{"compound": "amorphous InGaZnO4 of low density (5.24 g/cm³)", "system": "O atom (bonded to 2 In, 1 Ga and 1 Zn at 1.93 to 2.26 Å), defect-free, quenched sample 5", "method": "LAK on r2SCAN geometries", "remark": "such values missed their lab check; a learned potential made the glass", "quadrupole coupling C_Q of ¹⁷O [MHz]": 2.32}